{"compound": "MoNbCrN3", "space_group": "Imm2", "method": "PBEsol", "theoretical density [g/cm3]": 8.092, "average nearest-neighbor distance [Å]": 2.069, "lattice constant a [Å]": 2.998, "b-axis lattice constant [Å]": 4.227, "unit-cell parameter c [Å]": 9.162, "avg. NN distance at the Mo site (6 neighbors) [Å]": 2.172}
{"compound": "tetragonal LiSbS2", "space_group": "I4_1/amd", "system": "at 4 GPa", "method": "PBEsol", "theoretical density [g/cm3]": 4.334, "average nearest-neighbor distance [Å]": 2.612, "shortest interatomic distance involving Li [Å]": 2.602}
{"compound": "Sc2Ge3Se6", "space_group": "R3m", "method": "rev-vdW-DF2", "theoretical density [g/cm3]": 4.976, "average nearest-neighbor distance [Å]": 2.629, "lattice constant a [Å]": 3.808, "unit-cell parameter c [Å]": 62.31, "average distance from the Se site to its first coordination shell [Å]": 2.664}
{"compound": "CaMg14W", "space_group": "P-6m2", "method": "PBEsol", "theoretical density [g/cm3]": 2.635, "average nearest-neighbor distance [Å]": 3.007, "lattice constant a [Å]": 6.353, "unit-cell parameter c [Å]": 10.17, "avg. NN distance at the W site (12 neighbors) [Å]": 3.059}